According to r2SCAN+SOC, LaYS2 [R-3m, no. 166] has a near-Fermi-level density of states (DOS, window half-width ≈ 0.4 eV) of 0.474 states/eV per atom.
According to PBEsol, the O_i^{0} defect in YCu7O12 [Im-3, no. 204] (40-atom cell, chemical potentials of the pure elements) has a ΔE_f of 2.2 eV.